{"formula": "HoRh2B2C", "sg": "I4/mmm", "case": "(100) surface, 3.7 Å film", "xc": "PBEsol+SOC", "remark": "not the ground state", "magnetic moment [Bohr magnetons per atom]": 0.6}
{"formula": "indium manganese fluoride (InMnF3)", "sg": "Ama2", "case": "(100) face, 6.1 Å film", "xc": "BEEF-vdW", "remark": "not the ground state", "magnetic moment [Bohr magnetons per atom]": 1.0}
{"formula": "W2VSnS8", "sg": "Imm2", "xc": "r2SCAN-L", "magnetic moment [Bohr magnetons per atom]": 0.1}
{"formula": "lanthanum zirconium palladium antimonide (LaZrPd2Sb2)", "case": "slab model of the (11-20) surface, about 9 Å thick (on the ordered crystal's own axes), with Ce for the outermost La", "xc": "DFT-PBEsol", "magnetic moment [Bohr magnetons per atom]": 0.2}
{"formula": "rubidium nickel oxide (Rb3NiO2)", "case": "slab model of the (100) surface, about 9 Å thick, with K for the outermost Rb", "xc": "DFT-r2SCAN", "magnetic moment [Bohr magnetons per atom]": 0.2}
{"formula": "VRuCoGa intermetallic", "sg": "F-43m", "case": "(110) face, 6.2 Å film", "xc": "DFT-PBEsol", "remark": "doubtful", "magnetic moment [Bohr magnetons per atom]": 0.0}
{"formula": "CuGeO3", "sg": "P21/c", "xc": "HISS", "magnetic moment [Bohr magnetons per atom]": 0.2}
{"formula": "MnRuCoSi", "sg": "F-43m", "case": "(110) surface, 8.1 Å film", "xc": "DFT-PBEsol", "magnetic moment [Bohr magnetons per atom]": 0.9}
{"formula": "cobalt platinum silicide (Co2PtSi2)", "sg": "P4/mbm", "case": "(100) face, 6.6 Å film", "xc": "DFT-r2SCAN", "magnetic moment [Bohr magnetons per atom]": 0.4}
{"formula": "SrCeI4", "sg": "C2/c", "xc": "DFT-r2SCAN", "magnetic moment [Bohr magnetons per atom]": 0.3}
{"formula": "PdNi2 intermetallic", "sg": "P-3m1", "case": "(10-10) face, 9.0 Å film", "xc": "DFT-r2SCAN", "magnetic moment [Bohr magnetons per atom]": 0.7}
{"formula": "GdAu2Si2", "sg": "I4/mmm", "case": "(100) surface, 8.5 Å film", "xc": "BEEF-vdW", "magnetic moment [Bohr magnetons per atom]": 1.4}
{"formula": "Mn2Ga2Sn", "case": "(0001) film, about 15 Å thick (on the ordered crystal's own axes), with Al for the outermost Ga", "xc": "vdW-DF2", "magnetic moment [Bohr magnetons per atom]": 0.9}
{"formula": "FePd6Zn5 intermetallic", "sg": "C2/m", "case": "(100) face, 6.5 Å film", "xc": "DFT-HSE06", "magnetic moment [Bohr magnetons per atom]": 0.3}
{"formula": "FeCo3Pd3", "sg": "Imm2", "case": "(100) surface, 5.3 Å film", "xc": "DFT-HSE06", "magnetic moment [Bohr magnetons per atom]": 1.5}
{"formula": "Mn2FeGa intermetallic", "sg": "F-43m", "case": "(110) face, 4.0 Å film", "xc": "DFT-r2SCAN", "magnetic moment [Bohr magnetons per atom]": 2.4}
{"formula": "barium titanium manganese oxide (Ba3Ti2MnO9)", "sg": "P-3m1", "xc": "DFT-HSE06", "magnetic moment [Bohr magnetons per atom]": 0.2}
{"formula": "HfZrTiVTe8", "sg": "Cm", "xc": "rev-vdW-DF2", "magnetic moment [Bohr magnetons per atom]": 0.1}
{"formula": "iron tantalum sulfide (FeTa2S6)", "sg": "C2/m", "xc": "rVV10", "magnetic moment [Bohr magnetons per atom]": 0.2}
{"formula": "PdAu4In intermetallic", "case": "slab model of the (100) surface, about 9 Å thick (on the ordered crystal's own axes), with Ni for the outermost Au", "xc": "MGGAC", "magnetic moment [Bohr magnetons per atom]": 0.3}
{"formula": "lithium chromium selenide (LiCrSe2)", "sg": "P-3m1", "case": "(11-20) face, 10.9 Å film", "xc": "DFT-r2SCAN", "magnetic moment [Bohr magnetons per atom]": 0.8}
{"formula": "LiFeTi2O6", "sg": "R3", "xc": "TASK", "remark": "not the ground state", "magnetic moment [Bohr magnetons per atom]": 0.5}
{"formula": "iron cobalt silicide (FeCoSi)", "case": "slab model of the (010) surface, about 7 Å thick, with Rh for the outermost Co", "xc": "DFT-r2SCAN", "remark": "doubtful", "magnetic moment [Bohr magnetons per atom]": 1.1}
{"formula": "Mn2Bi3 intermetallic", "sg": "R-3c", "xc": "DFT-PBEsol", "magnetic moment [Bohr magnetons per atom]": 1.2}